Calculated properties

Ca2ZnAl7 (space group P4mm, no. 99) by DFT-r2SCAN → real part of the dielectric function at 633 nm 8.7, imaginary part of the dielectric constant at a wavelength of 633 nm 35
MgAu6Sn (space group P4/mmm) by DFT-r2SCAN → real part of the dielectric function at 633 nm -18, imaginary part of the dielectric constant at a wavelength of 633 nm 15
Fe5Si (space group P4/mmm, no. 123) by DFT-r2SCAN → real part of the dielectric function at 633 nm -4.2, imaginary part of the dielectric constant at a wavelength of 633 nm 20
Mg4Pd7Si6 (space group Im-3m, no. 229) by DFT-r2SCAN → real part of the dielectric function at 633 nm -11, imaginary part of the dielectric constant at a wavelength of 633 nm 32
CaPt4In6 (space group I-42m, no. 121) by DFT-r2SCAN → real part of the dielectric function at 633 nm 15, imaginary part of the dielectric constant at a wavelength of 633 nm 17
Sc3Pt2 (space group R-3) by DFT-r2SCAN → real part of the dielectric function at 633 nm -4.9, imaginary part of the dielectric constant at a wavelength of 633 nm 17
Nb2MoGa2 (space group P4/mbm, no. 127) by DFT-r2SCAN → real part of the dielectric function at 633 nm 7.8, imaginary part of the dielectric constant at a wavelength of 633 nm 25
TmNi4In (space group F-43m) by DFT-r2SCAN → real part of the dielectric function at 633 nm -6.8, imaginary part of the dielectric constant at a wavelength of 633 nm 12
Y3AuGe3 (space group C2/m, no. 12) by DFT-r2SCAN → real part of the dielectric function at 633 nm 8.7, imaginary part of the dielectric constant at a wavelength of 633 nm 17
NbWCo (space group Fddd) by DFT-r2SCAN → real part of the dielectric function at 633 nm 3.0, imaginary part of the dielectric constant at a wavelength of 633 nm 31
Ti5Ga11 (space group P4mm, no. 99) by DFT-r2SCAN → real part of the dielectric function at 633 nm 7.9, imaginary part of the dielectric constant at a wavelength of 633 nm 27
Y2FeRu3 (space group R-3m, no. 166) by DFT-r2SCAN → real part of the dielectric function at 633 nm -9.9, imaginary part of the dielectric constant at a wavelength of 633 nm 29
NbIr (space group Pmma, no. 51) by DFT-r2SCAN → real part of the dielectric function at 633 nm 4.9, imaginary part of the dielectric constant at a wavelength of 633 nm 25
Mn2GaC (space group R-3m) by DFT-r2SCAN → real part of the dielectric function at 633 nm 5.2, imaginary part of the dielectric constant at a wavelength of 633 nm 29
HfRhIr2 (space group P4/mmm, no. 123) by DFT-r2SCAN → real part of the dielectric function at 633 nm -2.4, imaginary part of the dielectric constant at a wavelength of 633 nm 21
UCu2Si2 (space group I4/mmm) by DFT-r2SCAN → real part of the dielectric function at 633 nm 4.0, imaginary part of the dielectric constant at a wavelength of 633 nm 21
Ir6Sn5B2 (space group P-62m) by DFT-r2SCAN → real part of the dielectric function at 633 nm 4.8, imaginary part of the dielectric constant at a wavelength of 633 nm 18
ScPd2Si2 (space group Cmc21) by DFT-r2SCAN → real part of the dielectric function at 633 nm -0.81, imaginary part of the dielectric constant at a wavelength of 633 nm 17
SrCa2LaTe4 (space group P2/m, no. 10) by r²SCAN+rVV10 → real part of the dielectric function at 633 nm 4.7, imaginary part of the dielectric constant at a wavelength of 633 nm 0.57
Ca2AgGe2 (space group C2/m, no. 12) by DFT-r2SCAN → real part of the dielectric function at 633 nm 9.4, imaginary part of the dielectric constant at a wavelength of 633 nm 12
Mg5Zn (space group Amm2, no. 38) by DFT-r2SCAN → real part of the dielectric function at 633 nm -36, imaginary part of the dielectric constant at a wavelength of 633 nm 13
La3Mg3Ga8 (space group Immm) by DFT-r2SCAN → real part of the dielectric function at 633 nm -0.79, imaginary part of the dielectric constant at a wavelength of 633 nm 29
Ga3Ge (space group Pm-3m, no. 221) by DFT-r2SCAN → real part of the dielectric function at 633 nm -60, imaginary part of the dielectric constant at a wavelength of 633 nm 21
SrCa2Au6 (space group Immm) by DFT-r2SCAN → real part of the dielectric function at 633 nm -0.98, imaginary part of the dielectric constant at a wavelength of 633 nm 14